Computed values

According to TASK on r²SCAN geometries, zirconium-doped R3m InGaZnO4 with a dopant concentration of 1.4×10²¹ cm⁻³ (11.1% of the indium sites) (host crystal with unmixed Ga and Zn layers at its undoped r2SCAN lattice constants, regularly spaced neutral dopants, without spin-orbit effects) (remark: not checked against measurements) has a penetration of the Fermi level into the conduction band of the impurity-free host with as many electrons in a uniform positive background of 1.262 eV.
According to TASK on r²SCAN geometries, InP (F-43m) at a substitutional Se doping level of 3.1×10²⁰ cm⁻³ (P-site dopant fraction x = 1.56%) (periodically arranged neutral impurities, cell dimensions from r2SCAN+rVV10 for the undoped crystal, no spin-orbit interaction) (remark: not checked against measurements; the sampled k-points may miss some valleys) has a penetration of the Fermi level into the conduction band of 0.659 eV.
At the HSE06 on r²SCAN geometries level, the P63mc phase of ZnO incorporating 2.6×10²¹ Br atoms per cm³ in place of 6.25% of its O atoms (periodic dopants in the neutral charge state, lattice vectors of the r2SCAN-relaxed undoped host, spin-orbit effects omitted) (remark: not checked against measurements) shows a penetration of the Fermi level into the conduction band of the impurity-free host with as many electrons in a uniform positive background of 1.854 eV.
According to LAK on r²SCAN geometries, the P63mc phase of ZnO incorporating 1.2×10²¹ Hf atoms per cm³ in place of 2.78% of its Zn atoms (periodic dopants in the neutral charge state, lattice vectors of the r2SCAN-relaxed undoped host, spin-orbit effects omitted) (remark: not checked against measurements) has an EF − EC (rigid-band approximation, undoped host at the same electron concentration) of 1.645 eV and a N(EF) of the undoped host with rigid bands filled to the same electron concentration of 3.1e+21 per eV per cm³.
At the LAK on r²SCAN geometries level, Ge-doped β-Ga2O3 (C2/m, 4.17% of Ga sites substituted, 1.6×10²¹ cm⁻³) (neutral dopant in a periodic supercell, site coordinated by 4 O, undoped r2SCAN lattice parameters, Cs site symmetry, without SOC) (remark: not checked against measurements; another form is close in energy, and other methods may prefer it) shows a penetration of the Fermi level into the conduction band of the impurity-free host with as many electrons in a uniform positive background of 1.343 eV.
At the r²SCAN level, GaAs (F-43m) at a substitutional Sn doping level of 3.4×10²⁰ cm⁻³ (Ga-site dopant fraction x = 1.56%) (periodic dopants in the neutral charge state, lattice vectors of the r2SCAN-relaxed undoped host, spin-orbit effects omitted) (remark: not checked against measurements; the Fermi level is uncertain; the sampled k-points may miss some valleys) shows a penetration of the Fermi level into the conduction band of 0.625 eV.
According to r²SCAN, P-4m2 Si3Ge containing P_Ge substitutional defects at 2.5×10²⁰ cm⁻³ (2.08% of all Ge sites) (long-range-ordered alloy, regularly spaced neutral dopants, constrained to the pristine r2SCAN cell, no SO coupling) (remark: not checked against measurements; the sampled k-points may miss some valleys) has a penetration of the Fermi level into the conduction band of 0.250 eV.
At the LAK on r²SCAN geometries level, 1.3×10²¹ cm⁻³ P-doped SiC (polytype 4H, P63mc, C-site dopant fraction 2.78%) (neutral dopant in a periodic supercell, hexagonal site with 4 Si neighbors, undoped r2SCAN lattice parameters, 3m site symmetry, without SOC) (remark: not checked against measurements; another form is close in energy, and other methods may prefer it) shows a penetration of the Fermi level into the conduction band of the impurity-free host with as many electrons in a uniform positive background of 0.372 eV.
At the HSE06 on r²SCAN geometries level, GaAs (F-43m) at a substitutional Ge doping level of 8.1×10²⁰ cm⁻³ (Ga-site dopant fraction x = 3.7%) (periodic dopants in the neutral charge state, lattice vectors of the r2SCAN-relaxed undoped host, spin-orbit effects omitted) (remark: not checked against measurements) shows an EF − EC (rigid-band approximation, undoped host at the same electron concentration) of 0.765 eV and a N(EF) of the undoped host with rigid bands filled to the same electron concentration of 5.6e+21 per eV per cm³.
According to r²SCAN, hafnium-doped R3m InGaZnO4 with a dopant concentration of 3.1×10²¹ cm⁻³ (25% of the gallium sites) (host crystal with unmixed Ga and Zn layers at its undoped r2SCAN lattice constants, regularly spaced neutral dopants, without spin-orbit effects) (remark: not checked against measurements) has a penetration of the Fermi level into the conduction band of the impurity-free host with as many electrons in a uniform positive background of 1.997 eV.
At the TASK on r²SCAN geometries level, 4H-SiC (P63mc) doped with 7.6×10²⁰ cm⁻³ As (1.56% of the Si sublattice) (dopants: neutral and periodic, site: quasi-cubic, neighbors: 4 C, lattice: undoped r2SCAN, site symmetry: 3m, SOC: off) (remark: not checked against measurements; another form is close in energy, and other methods may prefer it) shows an EF − EC (rigid-band approximation, undoped host at the same electron concentration) of 0.336 eV and a N(EF) of the undoped host with rigid bands filled to the same electron concentration of 5.2e+21 per eV per cm³.
According to LAK on r²SCAN geometries, Ti-doped β-Ga2O3 (C2/m, 4.17% of Ga sites substituted, 1.6×10²¹ cm⁻³) (neutral dopant in a periodic supercell, site coordinated by 6 O, undoped r2SCAN lattice parameters, Cs site symmetry, without SOC) (remark: not checked against measurements; dopant states pin the Fermi level, so the carrier count is an estimate) has an EF − EC (rigid-band approximation, undoped host at the same electron concentration) of 0.131 eV and a N(EF) of the undoped host with rigid bands filled to the same electron concentration of 3.7e+20 per eV per cm³.
According to TASK on r²SCAN geometries, heavily Zr-doped ZnO (P6₃mc) at a doping level of 5.9×10²⁰ cm⁻³ (1.39% of Zn replaced) (periodic dopants in the neutral charge state, lattice vectors of the r2SCAN-relaxed undoped host, spin-orbit effects omitted) (remark: not checked against measurements) has an EF − EC (rigid-band approximation, undoped host at the same electron concentration) of 1.139 eV and a N(EF) of the undoped host with rigid bands filled to the same electron concentration of 2e+21 per eV per cm³.
According to HSE06 on r²SCAN geometries, silicon-doped R3m InGaZnO4 with a dopant concentration of 1.4×10²¹ cm⁻³ (11.1% of the indium sites) (host crystal with unmixed Ga and Zn layers at its undoped r2SCAN lattice constants, regularly spaced neutral dopants, without spin-orbit effects) (remark: not checked against measurements) has a penetration of the Fermi level into the conduction band of the impurity-free host with as many electrons in a uniform positive background of 1.374 eV.
According to TASK on r²SCAN geometries, Si-substituted R3m InGaZnO4 (Zn-site fraction 6.25%, dopant density 7.7×10²⁰ cm⁻³) (gallium and zinc occupying different crystal layers, neutral dopant superlattice, r2SCAN cell parameters of the undoped host, site symmetry m (Cs), SOC excluded) (remark: not checked against measurements) has a penetration of the Fermi level into the conduction band of the impurity-free host with as many electrons in a uniform positive background of 1.341 eV.
At the LAK on r²SCAN geometries level, GaN (P63mc) with O on 6.25% of the N sites (2.7×10²¹ cm⁻³) (periodic array of neutral dopants, at the undoped r2SCAN lattice, no spin-orbit coupling) (remark: not checked against measurements) shows a penetration of the Fermi level into the conduction band of the impurity-free host with as many electrons in a uniform positive background of 1.865 eV.